First-principles data

When Ti2ZnGa [P4/mmm] is calculated with SevenNet-0 (machine-learned potential), the polycrystalline shear modulus in the Voigt-Reuss-Hill approximation is 33.01 GPa, the Hill-averaged Young's modulus is 91.12 GPa, the elastic tensor component C11 is 142.3 GPa, the elastic tensor component C12 is 114.2 GPa, the elastic tensor component C13 is 111.7 GPa and the elastic tensor component C33 is 193.0 GPa.

When HfNbC2 [P4/mmm, No. 123] is calculated with PET-OMAD-S (machine-learned potential), the polycrystalline shear modulus in the Voigt-Reuss-Hill approximation is 160.0 GPa, the Hill-averaged Young's modulus is 396.6 GPa, the elastic tensor component C11 is 460.4 GPa, the elastic tensor component C12 is 203.3 GPa, the elastic tensor component C13 is 95.73 GPa and the elastic tensor component C33 is 573.6 GPa.

We ran GGA-PBEsol on Ca5NbO6 [C2/m, No. 12] and found that its polycrystalline shear modulus in the Voigt-Reuss-Hill approximation is 84.40 GPa, its Hill-averaged Young's modulus is 209.2 GPa, its Poisson's ratio (Voigt–Reuss–Hill average) is 0.239, its polycrystalline P-wave velocity is 7.629 km/s, its transverse sound velocity vt of the polycrystalline aggregate is 4.466 km/s and its θD from elastic constants is 631.4 K.

We ran PET-OMAD-S (machine-learned potential) on In3Al2AsSb4 [R3m, No. 160] and found that its polycrystalline shear modulus in the Voigt-Reuss-Hill approximation is 22.66 GPa, its Hill-averaged Young's modulus is 58.45 GPa, its elastic tensor component C11 is 80.42 GPa, its elastic tensor component C12 is 30.37 GPa, its elastic tensor component C13 is 27.05 GPa and its elastic tensor component C33 is 87.63 GPa.

We ran DFT-LDA on LaYO2 [R-3m] and found that its polycrystalline shear modulus in the Voigt-Reuss-Hill approximation is 45.65 GPa, its Hill-averaged Young's modulus is 120.3 GPa, its elastic tensor component C11 is 160.1 GPa, its elastic tensor component C12 is 66.70 GPa, its elastic tensor component C13 is 79.11 GPa and its elastic tensor component C33 is 239.9 GPa.

We ran MACE-MPA-0 (machine-learned potential) on Ni3CuSi2 [P6/mmm, No. 191] and found that its polycrystalline shear modulus in the Voigt-Reuss-Hill approximation is 74.89 GPa, its Hill-averaged Young's modulus is 192.5 GPa, its elastic tensor component C11 is 237.5 GPa, its elastic tensor component C12 is 91.85 GPa, its elastic tensor component C13 is 90.77 GPa and its elastic tensor component C33 is 336.0 GPa.

We ran PET-OMAD-S (machine-learned potential) on Pb5SSe3Te [R3m, No. 160] and found that its polycrystalline shear modulus in the Voigt-Reuss-Hill approximation is 22.42 GPa, its Hill-averaged Young's modulus is 58.11 GPa, its elastic tensor component C11 is 76.71 GPa, its elastic tensor component C12 is 25.44 GPa, its elastic tensor component C13 is 40.32 GPa and its elastic tensor component C33 is 61.24 GPa.

When La2Cu2GeZn [P-6m2, No. 187] is calculated with PET-OMat-S (machine-learned potential) (remark: doubtful: the cell is unstable against strain in DFT), the polycrystalline shear modulus in the Voigt-Reuss-Hill approximation is 18.14 GPa, the Hill-averaged Young's modulus is 49.82 GPa, the elastic tensor component C11 is 107.8 GPa, the elastic tensor component C12 is 54.39 GPa, the elastic tensor component C13 is 46.57 GPa and the elastic tensor component C33 is 85.22 GPa.

When calcium fluosilicate [Fm-3m, No. 225] is calculated with vdW-DF-cx, the polycrystalline shear modulus in the Voigt-Reuss-Hill approximation is 25.73 GPa, the Hill-averaged Young's modulus is 68.09 GPa, the elastic tensor component C11 is 171.5 GPa, the elastic tensor component C12 is 10.53 GPa and the elastic tensor component C44 is 8.95 GPa.

When HfTa2W3C6 [P4mm] is calculated with PET-MAD-S 1.6 (machine-learned potential), the polycrystalline shear modulus in the Voigt-Reuss-Hill approximation is 158.9 GPa, the Hill-averaged Young's modulus is 404.4 GPa, the elastic tensor component C11 is 489.5 GPa, the elastic tensor component C12 is 278.3 GPa, the elastic tensor component C13 is 122.2 GPa and the elastic tensor component C33 is 638.7 GPa.

When BaHfSe3 [P-1, No. 2] is calculated with PET-MAD-S 1.6 (machine-learned potential), the polycrystalline shear modulus in the Voigt-Reuss-Hill approximation is 10.04 GPa, the Hill-averaged Young's modulus is 27.14 GPa, the Poisson's ratio (Voigt–Reuss–Hill average) is 0.352, the polycrystalline P-wave velocity is 2.638 km/s, the transverse sound velocity vt of the polycrystalline aggregate is 1.261 km/s and the θD from elastic constants is 137.3 K.

When PtCuPS2 [Cmc21, No. 36] is calculated with GGA-PBEsol, the polycrystalline shear modulus in the Voigt-Reuss-Hill approximation is 52.46 GPa, the Hill-averaged Young's modulus is 139.4 GPa, the Poisson's ratio (Voigt–Reuss–Hill average) is 0.329, the polycrystalline P-wave velocity is 5.332 km/s, the transverse sound velocity vt of the polycrystalline aggregate is 2.693 km/s and the θD from elastic constants is 355.0 K.

We ran GGA-PBEsol on Ba3Au2Zn2As4 [P-3m1, No. 164] and found that its polycrystalline shear modulus in the Voigt-Reuss-Hill approximation is 30.87 GPa, its Hill-averaged Young's modulus is 78.73 GPa, its elastic tensor component C11 is 112.5 GPa, its elastic tensor component C12 is 42.79 GPa, its elastic tensor component C13 is 33.55 GPa and its elastic tensor component C33 is 86.70 GPa.

When AgGaGeO4 [I-4, No. 82] is calculated with GGA-PBEsol, the polycrystalline shear modulus in the Voigt-Reuss-Hill approximation is 21.10 GPa, the Hill-averaged Young's modulus is 57.75 GPa, the elastic tensor component C11 is 104.1 GPa, the elastic tensor component C12 is 59.82 GPa and the elastic tensor component C13 is 64.23 GPa.

We ran EAM (force field) on Ag8CuNi [Cmmm, No. 65] and found that its polycrystalline shear modulus in the Voigt-Reuss-Hill approximation is 33.91 GPa, its Hill-averaged Young's modulus is 92.29 GPa, its maximum zone-centre phonon frequency ω_max of the modelled cell is 197.2 cm-1, its ΔE_mix vs. I4/mmm Ag4Cu and I4/mmm Ag4Ni is 0.713 meV/atom, its Poisson's ratio (Voigt–Reuss–Hill average) is 0.361 and its polycrystalline P-wave velocity is 3.927 km/s.

When ScSbCr2O6 [R3, No. 146] is calculated with PET-OMat-S (machine-learned potential) (remark: not the ground state), the polycrystalline shear modulus in the Voigt-Reuss-Hill approximation is 72.94 GPa, the Hill-averaged Young's modulus is 187.4 GPa, the elastic tensor component C11 is 266.9 GPa, the elastic tensor component C12 is 132.4 GPa, the elastic tensor component C13 is 92.29 GPa and the elastic tensor component C33 is 179.7 GPa.

When In2SeS [R3m, No. 160] is calculated with PET-OMAD-S (machine-learned potential), the polycrystalline shear modulus in the Voigt-Reuss-Hill approximation is 21.44 GPa, the Hill-averaged Young's modulus is 55.38 GPa, the elastic tensor component C11 is 76.25 GPa, the elastic tensor component C12 is 34.62 GPa, the elastic tensor component C13 is 24.13 GPa and the elastic tensor component C33 is 80.21 GPa.

When aluminum orthoniobate [F-43m, No. 216] is calculated with GGA-PBEsol, the polycrystalline shear modulus in the Voigt-Reuss-Hill approximation is 20.52 GPa, the Hill-averaged Young's modulus is 57.47 GPa, the total energy with respect to the C2/m structure is 115.3 meV/atom, the Poisson's ratio (Voigt–Reuss–Hill average) is 0.401 and the polycrystalline P-wave velocity is 7.586 km/s.

When Na2AcYTe2S2 [P2/m, No. 10] is calculated with PET-OMat-S (machine-learned potential), the polycrystalline shear modulus in the Voigt-Reuss-Hill approximation is 19.11 GPa, the Hill-averaged Young's modulus is 47.46 GPa, the maximum zone-centre phonon frequency ω_max of the modelled cell is 228.7 cm-1, the Poisson's ratio (Voigt–Reuss–Hill average) is 0.241, the polycrystalline P-wave velocity is 3.508 km/s and the transverse sound velocity vt of the polycrystalline aggregate is 2.048 km/s.

When Ta2CB [P-6m2, No. 187] is calculated with MACE-MPA-0 (machine-learned potential), the polycrystalline shear modulus in the Voigt-Reuss-Hill approximation is 41.97 GPa, the Hill-averaged Young's modulus is 118.2 GPa and the Poisson's ratio (Voigt–Reuss–Hill average) is 0.408.

We ran PET-OMat-S (machine-learned potential) on TiTa2V3N6 [P3m1, No. 156] and found that its polycrystalline shear modulus in the Voigt-Reuss-Hill approximation is 224.4 GPa, its Hill-averaged Young's modulus is 545.6 GPa, its elastic tensor component C11 is 618.4 GPa, its elastic tensor component C12 is 151.6 GPa, its elastic tensor component C13 is 145.8 GPa and its elastic tensor component C33 is 769.7 GPa.

When Ag2CaSiTe4 [I-42m, No. 121] is calculated with MACE-MPA-0 (machine-learned potential), the polycrystalline shear modulus in the Voigt-Reuss-Hill approximation is 9.98 GPa, the Hill-averaged Young's modulus is 27.16 GPa, the elastic tensor component C11 is 64.68 GPa, the elastic tensor component C12 is 38.72 GPa, the elastic tensor component C13 is 30.60 GPa and the elastic tensor component C33 is 26.55 GPa.

When SrScInO4 [Cmc21, No. 36] is calculated with GGA-PBEsol, the polycrystalline shear modulus in the Voigt-Reuss-Hill approximation is 70.80 GPa, the Hill-averaged Young's modulus is 182.9 GPa, the maximum zone-centre phonon frequency ω_max of the modelled cell is 643.7 cm-1, the ΔE_mix vs. Cmcm SrSc2O4 and Cmcm SrIn2O4 is 16.98 meV/atom, the Poisson's ratio (Voigt–Reuss–Hill average) is 0.292 and the polycrystalline P-wave velocity is 6.475 km/s.

When In2Ga2NSb3 [P3m1, No. 156] is calculated with PET-OMAD-S (machine-learned potential), the polycrystalline shear modulus in the Voigt-Reuss-Hill approximation is 19.86 GPa, the Hill-averaged Young's modulus is 53.03 GPa, the elastic tensor component C11 is 76.38 GPa, the elastic tensor component C12 is 44.83 GPa, the elastic tensor component C13 is 32.70 GPa and the elastic tensor component C33 is 111.1 GPa.

When rubidium tellurate [I-42m, No. 121] is calculated with GGA-PBEsol, the polycrystalline shear modulus in the Voigt-Reuss-Hill approximation is 2.99 GPa, the Hill-averaged Young's modulus is 8.44 GPa, the elastic tensor component C11 is 25.02 GPa, the elastic tensor component C12 is 16.12 GPa and the elastic tensor component C13 is 13.76 GPa.

We ran GGA-PBEsol on Cu2ZnIn2Se5 [Cm] and found that its polycrystalline shear modulus in the Voigt-Reuss-Hill approximation is 23.57 GPa, its Hill-averaged Young's modulus is 62.88 GPa, its Poisson's ratio (Voigt–Reuss–Hill average) is 0.334, its polycrystalline P-wave velocity is 4.066 km/s, its transverse sound velocity vt of the polycrystalline aggregate is 2.031 km/s and its θD from elastic constants is 236.0 K.

When SrCu2SiS4 [I-42m, No. 121] is calculated with PET-MAD-S 1.6 (machine-learned potential), the polycrystalline shear modulus in the Voigt-Reuss-Hill approximation is 21.82 GPa, the Hill-averaged Young's modulus is 58.86 GPa, the elastic tensor component C11 is 105.9 GPa, the elastic tensor component C12 is 70.42 GPa, the elastic tensor component C13 is 53.79 GPa and the elastic tensor component C33 is 60.73 GPa.

When Mg2SbAs3 [C2] is calculated with SevenNet-0 (machine-learned potential), the polycrystalline shear modulus in the Voigt-Reuss-Hill approximation is 9.93 GPa, the Hill-averaged Young's modulus is 27.00 GPa, the maximum zone-centre phonon frequency ω_max of the modelled cell is 248.1 cm-1, the ΔE_mix vs. I4122 MgAs2 and I4122 MgSb2 is -12.46 meV/atom, the Poisson's ratio (Voigt–Reuss–Hill average) is 0.360 and the polycrystalline P-wave velocity is 3.305 km/s.

We ran PET-OMat-S (machine-learned potential) on YSc2Rh3Ni6 [C2/m, No. 12] and found that its polycrystalline shear modulus in the Voigt-Reuss-Hill approximation is 58.03 GPa, its Hill-averaged Young's modulus is 153.3 GPa, its maximum zone-centre phonon frequency ω_max of the modelled cell is 263.2 cm-1, its ΔE_mix vs. P4/mmm ScRhNi2 and P4/mmm YRhNi2 is 7.466 meV/atom, its Poisson's ratio (Voigt–Reuss–Hill average) is 0.321 and its polycrystalline P-wave velocity is 5.160 km/s.

When Mn2Co4In3Ga3 [I4/mmm] is calculated with SevenNet-l3i5 (machine-learned potential), the polycrystalline shear modulus in the Voigt-Reuss-Hill approximation is 19.77 GPa, the Hill-averaged Young's modulus is 55.79 GPa, the maximum zone-centre phonon frequency ω_max of the modelled cell is 209.1 cm-1, the ΔE_mix vs. P4/mmm MnCo2Ga3 and P4/mmm MnCo2In3 is 59.28 meV/atom, the Poisson's ratio (Voigt–Reuss–Hill average) is 0.411 and the polycrystalline P-wave velocity is 3.916 km/s.

When AgCu2AsTe4 [I-42m, No. 121] is calculated with PET-OMAD-S (machine-learned potential), the polycrystalline shear modulus in the Voigt-Reuss-Hill approximation is 15.15 GPa, the Hill-averaged Young's modulus is 41.52 GPa, the elastic tensor component C11 is 66.91 GPa, the elastic tensor component C12 is 49.53 GPa, the elastic tensor component C13 is 46.05 GPa and the elastic tensor component C33 is 62.96 GPa.

When Sc6Cu4AlIn [I4/mmm, No. 139] is calculated with PET-OMAD-S (machine-learned potential), the polycrystalline shear modulus in the Voigt-Reuss-Hill approximation is 39.09 GPa, the Hill-averaged Young's modulus is 101.3 GPa, the maximum zone-centre phonon frequency ω_max of the modelled cell is 269.6 cm-1, the ΔE_mix vs. P4/mmm Sc3Cu2Al and P4/mmm Sc3Cu2In is 5.804 meV/atom, the Poisson's ratio (Voigt–Reuss–Hill average) is 0.296 and the polycrystalline P-wave velocity is 5.111 km/s.